Simulation summary

When a Ga atom (bonded to 4 O; 3.92 Å from the defect) at interstitial H (charge -1; as H on metal; nearest metals Zn at 1.7 Å, In at 2.2 Å, In at 2.2 Å, Ga at 2.9 Å and In at 3.3 Å) in amorphous InGaZnO4 of low density (4.75 g/cm³) is calculated with HSE06 on r²SCAN geometries (remark: such values missed their lab check; a learned potential made the glass; usually not the lowest form at this charge; includes a lasting rearrangement of the glass), the nuclear quadrupole coupling constant C_Q of ⁷¹Ga is 13.1 MHz.